{"formula": "amorphous Ga-Zn oxide (Ga:Zn = 1:5)", "case": "Zn atom (neighbours O at 1.91, 1.98 and 2.05 Å; nearest metal Zn at 2.81 Å; 2.03 Å from the defect) with the most spin in its sphere at an O vacancy holding one H (charge 0; as H on metal; the missing O was bonded to 5 Zn; nearest metals Zn at 2.0 Å, Zn at 2.2 Å, Zn at 2.2 Å, Zn at 2.4 Å and Zn at 2.4 Å)", "xc": "HSE06 on r2SCAN geometries", "remark": "not checked against measurements; a learned potential made the glass; it may ionize in a larger cell; the isotropic part lacks core polarization; this form is never the stable one in HSE06", "isotropic ⁶⁷Zn hyperfine coupling [MHz]": 351, "principal ⁶⁷Zn hyperfine value (smallest in size) [MHz]": 339, "principal ⁶⁷Zn hyperfine value (middle in size) [MHz]": 343, "principal ⁶⁷Zn hyperfine value (largest in size) [MHz]": 372}
{"formula": "amorphous InGaZnO4", "case": "Zn atom (neighbours O at 1.95, 1.99, 1.99 and 2.22 Å; nearest metal Ga at 3.03 Å; 2.03 Å from the defect) at an O vacancy (charge +1; the missing O was bonded to 1 In, 1 Ga and 2 Zn; nearest metals Ga at 1.9 Å, Zn at 2.0 Å, In at 2.5 Å, Zn at 2.6 Å and Zn at 3.3 Å)", "xc": "HSE06 on r2SCAN geometries", "remark": "not checked against measurements; a learned potential made the glass; it may ionize in a larger cell; the isotropic part lacks core polarization; this form is never the stable one in HSE06", "isotropic ⁶⁷Zn hyperfine coupling [MHz]": 73.3, "principal ⁶⁷Zn hyperfine value (smallest in size) [MHz]": 69.2, "principal ⁶⁷Zn hyperfine value (middle in size) [MHz]": 69.7, "principal ⁶⁷Zn hyperfine value (largest in size) [MHz]": 80.9}
{"formula": "amorphous gallium-zinc oxide (1:1 Ga:Zn)", "case": "Zn atom (neighbours O at 1.88, 2.03, 2.03 and 2.06 Å; H at 2.00 Å; nearest metal Ga at 2.78 Å; 2.0 Å from the defect) at interstitial H (charge 0; as H on metal; nearest metals Zn at 1.7 Å, Zn at 2.0 Å, Ga at 3.0 Å, Ga at 3.1 Å and Ga at 3.1 Å)", "xc": "LAK on r2SCAN geometries", "remark": "a learned potential made the glass; the isotropic part lacks core polarization; this form is never the stable one in HSE06", "isotropic ⁶⁷Zn hyperfine coupling [MHz]": -34.4, "principal ⁶⁷Zn hyperfine value (smallest in size) [MHz]": -24.6, "principal ⁶⁷Zn hyperfine value (middle in size) [MHz]": -33.0, "principal ⁶⁷Zn hyperfine value (largest in size) [MHz]": -45.6}
{"formula": "amorphous indium-zinc oxide (1:5 In:Zn)", "case": "Zn atom (neighbours O at 1.97, 1.99 and 2.01 Å; H at 1.67 Å; nearest metal Zn at 3.00 Å; 1.67 Å from the defect) at interstitial H (charge 0; as H on metal; nearest metals Zn at 1.7 Å, Zn at 1.7 Å, In at 2.8 Å, Zn at 3.0 Å and In at 3.0 Å)", "xc": "DFT-r2SCAN", "remark": "a learned potential made the glass; the structure isn't a minimum in HSE06; the isotropic part lacks core polarization; this form is never the stable one in HSE06", "isotropic ⁶⁷Zn hyperfine coupling [MHz]": -19.4, "principal ⁶⁷Zn hyperfine value (smallest in size) [MHz]": -12.1, "principal ⁶⁷Zn hyperfine value (middle in size) [MHz]": -19.6, "principal ⁶⁷Zn hyperfine value (largest in size) [MHz]": -26.4}
{"formula": "amorphous indium gallium zinc oxide with an atomic ratio of In:Ga:Zn = 1:3:6", "case": "Zn atom (neighbours O at 1.92, 2.03 and 2.06 Å; H at 1.70 Å; nearest metal Zn at 3.16 Å; 1.7 Å from the defect) at an O vacancy holding one H (charge 0; as H on metal; the missing O was bonded to 4 Zn; nearest metals Zn at 2.0 Å, Zn at 2.0 Å, Zn at 2.0 Å, Zn at 2.2 Å and Zn at 3.2 Å)", "xc": "HSE06 on r2SCAN geometries", "remark": "not checked against measurements; a learned potential made the glass; it may ionize in a larger cell; the isotropic part lacks core polarization; this form is never the stable one in HSE06", "isotropic ⁶⁷Zn hyperfine coupling [MHz]": 27.9, "principal ⁶⁷Zn hyperfine value (smallest in size) [MHz]": 26.0, "principal ⁶⁷Zn hyperfine value (middle in size) [MHz]": 26.1, "principal ⁶⁷Zn hyperfine value (largest in size) [MHz]": 31.6}
{"formula": "amorphous Ga-Zn oxide (Ga:Zn = 1:2)", "case": "Zn atom (neighbours O at 1.95, 2.04, 2.06 and 2.08 Å; nearest metal Zn at 2.92 Å; 4.07 Å from the defect) at an O vacancy holding one H (charge 0; as H on metal; the missing O was bonded to 4 Zn; nearest metals Zn at 1.7 Å, Zn at 2.0 Å, Zn at 2.3 Å, Zn at 2.7 Å and Zn at 3.2 Å)", "xc": "LAK on r2SCAN geometries", "remark": "not checked against measurements; a learned potential made the glass; it may ionize in a larger cell; the isotropic part lacks core polarization; this form is never the stable one in HSE06", "isotropic ⁶⁷Zn hyperfine coupling [MHz]": 2.0, "principal ⁶⁷Zn hyperfine value (smallest in size) [MHz]": -1.2, "principal ⁶⁷Zn hyperfine value (middle in size) [MHz]": 1.9, "principal ⁶⁷Zn hyperfine value (largest in size) [MHz]": 5.5}
{"formula": "amorphous In-Ga-Zn oxide (In:Ga:Zn = 1:1:4)", "case": "Zn atom (neighbours O at 1.92, 1.93, 2.02 and 2.04 Å; nearest metal Ga at 2.88 Å; 2.36 Å from the defect) at interstitial H (charge 0; as H on metal; nearest metals Zn at 1.8 Å, Zn at 2.1 Å, Ga at 2.4 Å, Zn at 2.4 Å and Zn at 2.9 Å)", "xc": "HSE06 on r2SCAN geometries", "remark": "a learned potential made the glass; the isotropic part lacks core polarization; this form is never the stable one in HSE06", "isotropic ⁶⁷Zn hyperfine coupling [MHz]": -11.3, "principal ⁶⁷Zn hyperfine value (smallest in size) [MHz]": -10.7, "principal ⁶⁷Zn hyperfine value (middle in size) [MHz]": -11.2, "principal ⁶⁷Zn hyperfine value (largest in size) [MHz]": -12.0}
{"formula": "amorphous indium gallium zinc oxide with an atomic ratio of In:Ga:Zn = 1:1:2", "case": "Zn atom (neighbours O at 1.90, 1.99, 2.02 and 2.31 Å; nearest metal Zn at 2.87 Å; 2.35 Å from the defect) at interstitial H (charge 0; as H on metal; nearest metals Zn at 1.7 Å, In at 2.2 Å, Zn at 2.4 Å, Zn at 2.6 Å and Zn at 3.2 Å)", "xc": "HSE06 on r2SCAN geometries", "remark": "a learned potential made the glass; the structure isn't a minimum in HSE06; the isotropic part lacks core polarization; this form is never the stable one in HSE06", "isotropic ⁶⁷Zn hyperfine coupling [MHz]": -9.5, "principal ⁶⁷Zn hyperfine value (smallest in size) [MHz]": -8.2, "principal ⁶⁷Zn hyperfine value (middle in size) [MHz]": -9.7, "principal ⁶⁷Zn hyperfine value (largest in size) [MHz]": -10.5}
{"formula": "amorphous Ga-Zn oxide (Ga:Zn = 2:1)", "case": "Zn atom (neighbours O at 1.96, 1.99, 1.99 and 2.06 Å; nearest metal Ga at 2.82 Å; 4.5 Å from the defect) at an O vacancy (charge +1; the missing O was bonded to 1 Ga and 2 Zn; nearest metals Zn at 1.5 Å, Ga at 2.0 Å, Zn at 2.8 Å, Ga at 3.0 Å and Zn at 3.1 Å)", "xc": "LAK on r2SCAN geometries", "remark": "not checked against measurements; a learned potential made the glass; the isotropic part lacks core polarization; this form is never the stable one in HSE06", "isotropic ⁶⁷Zn hyperfine coupling [MHz]": 10.6, "principal ⁶⁷Zn hyperfine value (smallest in size) [MHz]": 10.0, "principal ⁶⁷Zn hyperfine value (middle in size) [MHz]": 10.1, "principal ⁶⁷Zn hyperfine value (largest in size) [MHz]": 11.8}
{"formula": "amorphous indium-zinc oxide (1:3 In:Zn)", "case": "Zn atom (neighbours O at 1.94, 1.97, 2.03 and 2.24 Å; nearest metal Zn at 2.75 Å; 2.28 Å from the defect) at an O vacancy (charge +1; the missing O was bonded to 2 In and 2 Zn; nearest metals In at 1.8 Å, Zn at 2.3 Å, In at 2.6 Å, Zn at 3.2 Å and Zn at 3.3 Å)", "xc": "HSE06 on r2SCAN geometries", "remark": "not checked against measurements; a learned potential made the glass; it may ionize in a larger cell; the isotropic part lacks core polarization; this form is never the stable one in HSE06", "isotropic ⁶⁷Zn hyperfine coupling [MHz]": 18.2, "principal ⁶⁷Zn hyperfine value (smallest in size) [MHz]": 16.1, "principal ⁶⁷Zn hyperfine value (middle in size) [MHz]": 17.2, "principal ⁶⁷Zn hyperfine value (largest in size) [MHz]": 21.2}
{"formula": "amorphous In-Ga-Zn oxide (In:Ga:Zn = 1:3:2)", "case": "Zn atom (neighbours O at 1.92, 1.94 and 2.09 Å; H at 1.66 Å; nearest metal Ga at 2.80 Å; 1.66 Å from the defect) at an O vacancy holding one H (charge 0; as H on metal; the missing O was bonded to 2 Ga and 1 Zn; nearest metals Ga at 1.7 Å, Ga at 1.8 Å, Zn at 2.0 Å, Ga at 3.5 Å and Zn at 3.6 Å)", "xc": "LAK on r2SCAN geometries", "remark": "not checked against measurements; a learned potential made the glass; the isotropic part lacks core polarization; this form is never the stable one in HSE06", "isotropic ⁶⁷Zn hyperfine coupling [MHz]": 11.8, "principal ⁶⁷Zn hyperfine value (smallest in size) [MHz]": 6.9, "principal ⁶⁷Zn hyperfine value (middle in size) [MHz]": 11.5, "principal ⁶⁷Zn hyperfine value (largest in size) [MHz]": 17.0}
{"formula": "amorphous indium-zinc oxide (1:1 In:Zn)", "case": "Zn atom (neighbours O at 1.96, 2.02 and 2.04 Å; nearest metal Zn at 2.78 Å; 1.72 Å from the defect) with the most spin in its sphere at an O vacancy (charge +1; the missing O was bonded to 1 In and 2 Zn; nearest metals Zn at 1.7 Å, Zn at 1.9 Å, In at 2.4 Å, In at 3.4 Å and Zn at 3.6 Å)", "xc": "DFT-r2SCAN", "remark": "not checked against measurements; a learned potential made the glass; it may ionize in a larger cell; the isotropic part lacks core polarization; this form is never the stable one in HSE06", "isotropic ⁶⁷Zn hyperfine coupling [MHz]": 375, "principal ⁶⁷Zn hyperfine value (smallest in size) [MHz]": 365, "principal ⁶⁷Zn hyperfine value (middle in size) [MHz]": 365, "principal ⁶⁷Zn hyperfine value (largest in size) [MHz]": 396}
{"formula": "amorphous indium gallium zinc oxide with an atomic ratio of In:Ga:Zn = 2:1:3", "case": "Zn atom (neighbours O at 1.93, 1.94, 2.11 and 2.17 Å; H at 2.05 Å; nearest metal Zn at 2.87 Å; 2.05 Å from the defect) at interstitial H (charge 0; as H on metal; nearest metals Zn at 1.7 Å, Zn at 1.8 Å, Zn at 2.1 Å, Zn at 3.5 Å and Ga at 3.5 Å)", "xc": "HSE06 on r2SCAN geometries", "remark": "a learned potential made the glass; the structure isn't a minimum in HSE06; the isotropic part lacks core polarization; this form is never the stable one in HSE06", "isotropic ⁶⁷Zn hyperfine coupling [MHz]": -18.2, "principal ⁶⁷Zn hyperfine value (smallest in size) [MHz]": -12.7, "principal ⁶⁷Zn hyperfine value (middle in size) [MHz]": -20.3, "principal ⁶⁷Zn hyperfine value (largest in size) [MHz]": -21.5}
{"formula": "amorphous indium-zinc oxide (1:2 In:Zn)", "case": "Zn atom (neighbours O at 1.91, 1.92 and 1.95 Å; nearest metal In at 2.84 Å; 1.73 Å from the defect) at an O vacancy (charge +1; the missing O was bonded to 2 In and 1 Zn; nearest metals Zn at 1.7 Å, In at 1.8 Å, In at 2.3 Å, In at 3.3 Å and Zn at 3.6 Å)", "xc": "LAK on r2SCAN geometries", "remark": "not checked against measurements; a learned potential made the glass; the isotropic part lacks core polarization; this form is never the stable one in HSE06", "isotropic ⁶⁷Zn hyperfine coupling [MHz]": 126, "principal ⁶⁷Zn hyperfine value (smallest in size) [MHz]": 114, "principal ⁶⁷Zn hyperfine value (middle in size) [MHz]": 117, "principal ⁶⁷Zn hyperfine value (largest in size) [MHz]": 147}